Crystal, Symmetry, Case, Functional, Isomer shift at Sn nuclei (CaSnO3 or SnO2 standard) [mm/s], Mössbauer quadrupole splitting of tin [mm/s], Principal EFG component Vzz at the Sn site [×10²¹ V/m²], Sn quadrupolar asymmetry parameter ηQ
La2Pd4SnP3, P-4m2, 119Sn Mössbauer spectrum, r²SCAN, 2.13, 1.95, -23.6, 0.00